* intermetallic NbWMo (space group Fmm2, no. 42), (010) surface plane, slab thickness = 11.2 Å: PET-OMAD-S (machine-learned potential) surface energy 2.9 J/m2